Computed values

strontium hydroxychloride [No. 186] was studied in r²SCAN+rVV10, where its density equals 3.19 g/cm³, its energy above competing phases equals -42 meV/atom and its cohesive energy equals 4.51 eV/atom.